DFT results

Ta₃Ga₃B (No. 44); r2SCAN meta-GGA (remark: doubtful: the cell and its end members may not have kept one structure); energy relative to the composition-weighted average of Ta₃B₄ and Ta₃Ga₄ in their Immm forms 161.7 meV per atom